Simulation summary

Compound & Symmetry & System & Theory & Result \\
\hline
Zn3FeSe3S & Pmm2 & transition: Néel & r²SCAN fit to orders, mean field & MFA antiferromagnetic transition temperature T_N by energy-mapping analysis 848 K \\
CaBeVN3 & Cc & - & r²SCAN & crystallographic density Dx 3.07 g cm⁻³; energy relative to competing phases 110 meV/atom; cohesive energy Ec 5.32 eV atom⁻¹ \\